ScZr2Zn in I4/mmm by r²SCAN (remark: metallic, and in good metals electrons carry most of the heat) -> bulk over shear modulus 1.88, longitudinal sound speed 5.06 km/s, transverse sound speed 2.82 km/s, mean sound speed 3.14 km/s, Debye temperature 339 K, minimum lattice thermal conductivity 0.78 W/(m K)
Y7Ir2S2 in Imm2 by r²SCAN (remark: metallic, and in good metals electrons carry most of the heat) -> bulk over shear modulus 2.03, longitudinal sound speed 4.27 km/s, transverse sound speed 2.33 km/s, mean sound speed 2.60 km/s, Debye temperature 268 K, minimum lattice thermal conductivity 0.60 W/(m K)